{"formula": "zinc-blende gallium monophosphide", "case": "vacant gallium site, charge -1, spin 1, about C3v symmetry, nucleus: P with 4 Ga at 2.36 to 2.37 Å, 3.91 Å from the atom with the most spin, mean of 3 alike", "xc": "r2SCAN on HSE06 geometries", "remark": "the isotropic part lacks core polarization", "³¹P isotropic hyperfine interaction a_iso [MHz]": 13.1, "dipolar ³¹P hyperfine coupling T (A∥ = A_iso + 2T) [MHz]": 6.11}
{"formula": "cubic indium monophosphide", "sg": "F-43m", "case": "oxygen-on-phosphorus substitution, charge 0, spin 1/2, about Td symmetry, nucleus: P with 4 In at 2.56 Å, 7.23 Å from the atom with the most spin, mean of 12 alike, the lower in isotropic coupling's size of 2 such", "xc": "r2SCAN on HSE06 geometries", "remark": "the isotropic part lacks core polarization", "³¹P isotropic hyperfine interaction a_iso [MHz]": 3.30, "dipolar ³¹P hyperfine coupling T (A∥ = A_iso + 2T) [MHz]": 0.30}